Task: estimate the r2SCAN result for a (11-20)-oriented surface of Al2ZnAu2La [P-3m1, #164] (thickness t = 4.4 Å).
Answer: WF 4.2 eV

Task: estimate the HSE06 result for a (010)-oriented surface of TaLi2O3 [C2/m, #12] (thickness t = 4.4 Å).
Answer: computed band gap E_g 3.0 eV